Calculated properties

## dihafnium selenide (Hf$_{2}$Se) (space group P6$_{3}$/mmc)
r²SCAN results
hyperbolic bandwidth: 0.00 eV
chroma C*: 2
lightness L*: 73.5
red–green coordinate a*: -1
b* (yellowness/blueness): 1
smallest principal plasma frequency ħω_p: 1.53 eV

## baddeleyite-type tantalum oxynitride
r2SCANh results
net magnetization: 0.0 Bohr magnetons per atom

## Mg8In (space group I4/mmm), (301) surface
r²SCAN results
workfunction: 3.9 eV

## RhAuBi$_{2}$ (space group P$\bar{3}$m1)
r²SCAN results
bulk modulus B: 96 GPa

## NaBaCe$_{2}$(CO$_{3}$)$_{4}$F (space group P6$_{3}$/mmc)
r2SCAN+U results
remark: the magnetic order is undecided
maximum magnetic moment on an individual atom: 0.94 μB
μ_0M_s: 0.09 T
FM stabilisation energy against the most favourable competing order: 0.0 meV per magnetic atom

## InSe$_{2}$ (space group C2/m)
HSE06+D3 results
calculated VBM–CBM gap: 0.9 eV

## RaCu2O3 (space group Cmmm)
r2SCAN+U results
remark: without scattering by spins
lattice thermal conductivity along the a axis at 300 K from the Boltzmann transport equation with r2SCAN+U: 8.01 W/m-K
κ$_{lat}$,b (300 K, BTE, r²SCAN+U): 6.62 W/m-K
κ$_{ph}$ ∥ c (300 K, BTE, r2SCAN with Hubbard U): 3.38 W/m-K
r2SCAN+U Boltzmann-transport lattice thermal conductivity κ$_{l}$ along the highest-κ direction at 300 K: 8.01 W/m-K
κ$_{l}$,avg (300 K, isotopically pure, BTE, r²SCAN+U): 6.03 W/m-K

## Cu$_{2}$GeTe$_{2}$Se (space group Cmc2$_{1}$), (100) surface plane
r2SCAN+rVV10 results
VBM depth below vacuum: 4.6 eV

## willemite-type zinc germanate
HSE results
calculated VBM–CBM gap: 4.0 eV
lab value: band gap = 4.6 eV (willemite)

## Y$_{4}$InTe$_{3}$ (space group Cmmm)
r2SCAN+rVV10 results
bulk modulus B: 60 GPa

## sodium dihydrogen phosphide (NaPH$_{2}$) (space group C2/c)
Boltzmann equation in r2SCAN+rVV10 results
average relative linewidth ⟨Γ/ω⟩ at 300 K from the r2SCAN phonon Boltzmann equation: 44.10 %

## CeZr$_{2}$GeO$_{8}$ (space group I$\bar{4}$2m)
r2SCAN+rVV10 results
net magnetization: 0.0 Bohr magnetons per atom

## delta-FeAl$_{3}$Si$_{2}$ (space group Pbcn)
linear response in r2SCAN results
electron-phonon coupling strength: 0.51

## Mg$_{6}$Te$_{5}$Se (space group C2/m)
HSE results
calculated smallest direct band-gap energy E$_{g}$,dir: 1.18 eV
calculated band-gap energy (incl. SOC): 0.88 eV
crystal density: 4.75 g/cm³
ΔE vs. competing phases: 75 meV/atom

## pyrite-type CdSe$_{2}$
HSEsol results
enthalpy of formation: -0.4 eV/atom

## HfTiN$_{2}$ (space group P4/mmm)
Meep, on r2SCAN results
WGP extinction ratio at 365 nm: 6.4 dB
wire-grid transmittance T at λ = 365 nm: 72 %

## SrTi2O5 (space group C2)
HSE results
calculated VBM–CBM gap: 3.5 eV

## B33 ZrPt, (131) surface plane
r2SCAN+rVV10 results
workfunction: 3.9 eV

## SrPdAs (space group P6$_{3}$/mmc)
r²SCAN results
shear modulus: 31 GPa
elastic modulus: 82 GPa

## Cs$_{4}$V$_{2}$O$_{7}$ (space group C2/m)
r2SCAN+rVV10 results
net magnetization: 0.0 Bohr magnetons per atom

## Cs2In7Sb (space group P-4m2)
r²SCAN results
crystal density: 5.95 g/cm³
ΔE vs. competing phases: 44 meV/atom
E$_{coh}$ per atom: 2.32 eV/atom
total density of states (TDOS) at E$_{F}$: 0.46 per eV per atom

## Hf$_{3}$TiN$_{4}$ (space group R$\bar{3}$m)
r2SCAN+DMFT at 600 K with no U on the anions results
optical spectral weight ratio SW_DMFT/SW_band (0.5 eV cutoff): 102 %
visible light transmittance of a 10 nm metal film (DMFT): 58 %
solar absorptance α$_{s}$ of a planar surface (DMFT): 15.5 %
DMFT-calculated linear absorption coefficient for 5000 nm light: 77.2 per μm
DMFT reflectance at 5000 nm: 97 %
PM-phase bandgap E$_{g}$ in the DMFT calculation of optical spectra: 0.0 eV

## RbGaI$_{3}$ (space group P2$_{1}$/c)
r²SCAN results
mean atomic volume: 45 Å³ per atom

## indium sulfide (In$_{2}$S$_{3}$) (space group R$\bar{3}$m)
HSE06+D3 results
calculated smallest direct band-gap energy E$_{g}$,dir: 1.85 eV
crystal density: 5.05 g/cm³
ΔE vs. competing phases: 28 meV/atom
lab value: In2S3 (I41/amd): density = 4.63 g/cm³; In2S3 (β, I41/amd): smallest direct gap = 2.03 eV (300 K, optical)

## Y6IrHg5 (space group Immm)
Eliashberg theory (on r2SCAN's linear response, with PBEsol's spin-orbit correction) results
λ × mean-squared phonon energy from r2SCAN (SOC correction included, if any): 54 meV²
α²F-weighted log-average phonon energy from r2SCAN, including any correction for SOC: 6.8 meV

## PaRu$_{2}$Ga (space group P4/mmm)
r²SCAN results
enthalpy of formation: -0.6 eV/atom

## cubic SFMO
r²SCAN results
enthalpy of formation: -2.6 eV/atom

## Sc$_{3}$IrAl$_{3}$Ge$_{2}$ (space group P$\bar{6}$2m), spin-orbit: if heavy
the bands' velocities (r2SCAN, with PBEsol's spin-orbit correction) results
plasma frequency ω$_{p}$ (r²SCAN, with any spin-orbit correction): 2.76 eV

## TiFe$_{14}$Si (space group Cmmm), (021) surface plane
r²SCAN results
E$_{surf}$: 2.4 J m⁻²

## KAlH$_{2}$ (space group Cmcm)
r2SCAN's bands fitted to HSE06's (with spin-orbit coupling) results
band gap used in the calculation (HSE06 with spin-orbit coupling): 1.77 eV

## Ag$_{2}$P$_{3}$ (space group C2/m)
r²SCAN results
r2SCAN electron-phonon coupling constant λ at a doping of 0.05 holes per atom: 0.23
logarithmic average phonon frequency ω$_{log}$ at 0.05 holes per atom in r2SCAN: 10.2 meV
r2SCAN-based critical temperature for superconductivity in anisotropic theory under p-type doping of 0.05 holes per atom: 0.0 K
SC transition temperature (r2SCAN, hole-doped, 0.05 h⁺/atom): 0.0 K

## delafossite-type copper tantalum nitride
r²SCAN results
static relative permittivity: 140